Computed values

A freestanding sheet of TiSe2 (titanium(IV) selenide) was studied in DFT-PBEsol, where its electronic density of states near the Fermi level (within about 0.2 eV) equals 0.280 states/eV per atom.
Experiment gives SnSe2 (P-3m1) a = 3.81, c = 6.14 Å (single crystal) and a density of 6.01 g/cm³ (trigonal). 1T-tin(IV) selenide was studied in PBE+D3(BJ), where its unit-cell edge length a equals 3.842 Å, its cell length c equals 6.009 Å, its mass density equals 5.982 g/cm3, its average distance from each atom to its closest neighbor equals 2.731 Å and its shortest Sn–X distance (X any atom) equals 2.731 Å.
AuCu5Sn6 (C2/m) (ε_biax = -3% in the (010) plane) was studied in DFT-PBE, where its longest Cu–X distance (X = first-shell neighbor) equals 2.811 Å and its strain along the (010) plane normal equals 3.357 %.
Li2AuGe (F-43m) was studied in PET-MAD-S 1.6 (machine-learned potential) (remark: without LO-TO splitting), where its highest Γ-point phonon frequency equals 380 cm^-1.